Computed values

Formula	Space group	Case	Method	Remark	Result
ZrZnSb2	Amm2, No. 38	-	PBEsol	without LO-TO splitting	highest zone-center phonon frequency 223 cm-1
SnGe6C	P3m1	+2.25% uniaxial strain along [0001]	PBEsol	-	density of states within about 0.2 eV of the Fermi level 0.279 states/eV per atom; energy relative to the unstrained cell 4.979 meV/atom; uniaxial stress, positive in tension 3.170 GPa
Mo2Rh3Ag3	Amm2, No. 38	-	PBEsol	-	volume 15.0 Å³/atom
Y6Zn4AlGa	C2/m, No. 12	-	r²SCAN	-	density of states within about 0.4 eV of the Fermi level 0.673 states/eV per atom